Task: estimate the DD-PBE0 on HSE06 geometries result for Si on In's site next to Zn on In's site in bixbyite In2O3 (Ia-3) (charge +1, spin 1/2, on the In site with 6 O at a mean 2.19 Å and the In site with 6 O at a mean 2.19 Å, about C1 symmetry, nucleus: In with 6 O at 2.14 to 2.41 Å, 2.19 Å from the atom with the most spin) (remark: a lower, rearranged state exists).
Answer: indium-115 quadrupole coupling constant eQV_zz/h 207 MHz and N↑ − N↓ in the atom's Voronoi cell -0.002 electrons